| Formula | Space group | Case | Theory | Shortest Ta–N bond length at peak stress among bonds present in the unstrained crystal [Å] | Length of the longest original Ta–N bond at the stress maximum [Å] |
|---|---|---|---|---|---|
| TaN | P-62m | ε-phase structure, in shear on (01-10) along [2-1-10], other stresses relaxed | r2SCAN | 2.01 | 2.28 |